Ca4ClIN2 [P-6m2, #187], under 8 GPa pressure by MACE-MPA-0+D3(BJ) (machine-learned potential) (remark: without LO-TO splitting) => highest zone-center phonon 482 cm-1
AsSc2Te [P63/mmc, #194] by PBEsol => lowest optical phonon at the zone centre (negative if imaginary) 82.58 cm⁻¹
MgZnS2 [Pna21] by AK13 => mean electronic relative permittivity 3.886, long-wavelength refractive index (mean over directions) 1.971
CaAgPO4 [I-4] by r2SCAN => elastic constant C13 55.54 GPa, elastic constant C33 56.61 GPa, elastic constant C44 4.89 GPa, Poisson's ratio (Hill average) 0.446, longitudinal speed of sound in a polycrystal 4.443 km/s, transverse speed of sound in a polycrystal 1.382 km/s
Ga2I6Sn [R3, #146] by SCAN+rVV10 => formation energy -0.72 eV/atom
BeHg2STe2 [P3m1, #156] by LDA => formation energy -0.14 eV/atom
Al4N3P [Pm, #6], biaxially strained by +3% in the (001) plane by HSE06 => lowest optical phonon at the zone centre (negative if imaginary) 175.0 cm⁻¹
Ag2Cl6Zr [R-3, #148] by HSE06+D3(BJ) (remark: doubtful) => electron effective mass 1.60 m_e
Ga2LiNaS4 [I-4, #82] by optB86b-vdW => formation energy -1.09 eV/atom
Fe2CuAl3 [P4/mmm], +1.5% uniaxial strain along [110], other dimensions held by r2SCAN (remark: doubtful: the cells may be in different spin or electronic states, so their differences needn't come from the stated change) => lowest optical phonon at the zone centre (negative if imaginary) 138.0 cm⁻¹
As2CsCu3K2 [R-3m, #166], under 4 GPa pressure by r2SCAN+SOC => volume 23.2 Å³/atom
Y2CuAu [Fm-3m] by PBEsol (remark: without LO-TO splitting) => highest zone-center phonon 164 cm-1
Li2O4PTl [I-42m, #121], -0.5% strain applied along the [100] axis by PET-MAD-S 1.6 (machine-learned potential) => volume 12.4 Å³/atom
CGeTiZr [P-6m2, #187] by rev-vdW-DF2 => formation energy -0.86 eV/atom
Cu4InLu [F-43m, #216], biaxially strained by +2.4% in the (001) plane by OFR2 => density of states within about 0.2 eV of the Fermi level 0.113 states/eV per atom, energy relative to the unstrained cell 10.21 meV/atom, mean in-plane stress, positive in tension 4.391 GPa
O8P2SnSr [C2/m, #12] by r2SCAN+D3(BJ)-ATM => electron effective mass 0.63 m_e